Calculations on the acid ionization [Mg(C$_{2}$O$_{4}$)(H$_{2}$O)$_{4}$](aq) ⇌ H⁺(aq) + [Mg(C$_{2}$O$_{4}$)(OH)(H$_{2}$O)$_{3}$]⁻(aq) (ligand, in any protonation state: oxalate) with PBE0-D3(BJ)/SMD//B3LYP-D4 with 12 explicit outer waters (remark: the same calculation in ωB97M-V/SMD missed its lab check; the method's mean absolute error on like measurements is 2.2 log units) yield a pKa value at 25 °C of 10.0.

Calculations on the ionization of [Mn(C$_{6}$H$_{5}$N$_{3}$)(H$_{2}$O)$_{5}$]²⁺ in water to H⁺ and the conjugate base [Mn(C$_{6}$H$_{4}$N$_{3}$)(H$_{2}$O)$_{5}$]⁺ (ligand, in any protonation state: benzotriazole) with ωB97M-V/C-PCM//B3LYP-D4 with no outer waters and a literature proton hydration energy (remark: the same calculation in ωB97M-V/SMD missed its lab check; a structure keeps a stray imaginary mode) yield a pKa value at 25 °C of 2.7.

Calculations on the reaction [B(C$_{3}$H$_{3}$O$_{4}$)(OH)$_{2}$(H$_{2}$O)](aq) ⇌ [B(C$_{3}$H$_{2}$O$_{4}$)(OH)$_{2}$]⁻(aq) + H$_{2}$O + H⁺(aq) (ligand, in any protonation state: malonate) with LC-ωPBE-D3(BJ)/SMD//B3LYP-D4 with no outer waters and a literature proton hydration energy (remark: the same calculation in ωB97M-V/SMD missed its lab check; the method's mean absolute error on like measurements is 4.1 log units) yield a pKa value at 25 °C of -6.1.

With r2SCAN-D4/SMD//B3LYP-D4 with 12 explicit outer waters, we obtain for the aqueous equilibrium [Au(C3H3O4)(OH)]⁻ ⇌ [Au(C3H2O4)(OH)]²⁻ + H⁺ (ligand, in any protonation state: malonate) (remark: the same calculation in ωB97M-V/SMD missed its lab check; the method's mean absolute error on like measurements is 2.6 log units) a pKa value at 25 °C of 1.2.

With PBE0-D3(BJ)/SMD//B3LYP-D4 with no outer waters and a literature proton hydration energy, we obtain for H⁺ dissociation from aqueous [MoOF(OH)$_{3}$(H$_{2}$O)]⁻ to form [MoOF(OH)$_{4}$]²⁻ (remark: the same calculation in ωB97M-V/SMD missed its lab check; the method's mean absolute error on like measurements is 4.1 log units) a pKa value at 25 °C of 17.7.

Calculations on the ionization of [ScCl(H$_{2}$O)$_{5}$]²⁺ in water to H⁺ and the conjugate base [ScCl(OH)(H$_{2}$O)$_{4}$]⁺ with LC-ωPBE-D3(BJ)/SMD//B3LYP-D4 with no outer waters and a literature proton hydration energy (remark: the same calculation in ωB97M-V/SMD missed its lab check; the method's mean absolute error on like measurements is 4.1 log units) yield a pKa value at 25 °C of 1.9.

Calculations on the dissociation step [Mg(C$_{6}$H$_{5}$O$_{2}$)(H$_{2}$O)$_{4}$]⁺ = [Mg(C$_{6}$H$_{4}$O$_{2}$)(H$_{2}$O)$_{4}$] + H⁺ (aqueous) (ligand, in any protonation state: catecholate) with ωB97M-V/SMD//B3LYP-D4 with no outer waters and a literature proton hydration energy (remark: this method missed its lab check; the method's mean absolute error on like measurements is 4.1 log units) yield a pKa value at 25 °C of 7.8 and a standard Gibbs energy of reaction (Δ$_{r}$G°) at 25 °C of 44.2 kJ mol⁻¹.

With ωB97M-V/C-PCM//B3LYP-D4 with no outer waters and a literature proton hydration energy, we obtain for the dissociation step [Y(C$_{3}$H$_{2}$O$_{4}$)(H$_{2}$O)$_{5}$]⁺ = [Y(C$_{3}$H$_{2}$O$_{4}$)(OH)(H$_{2}$O)$_{4}$] + H⁺ (aqueous) (ligand, in any protonation state: malonate) (remark: the same calculation in ωB97M-V/SMD missed its lab check) a pKa value at 25 °C of 4.2.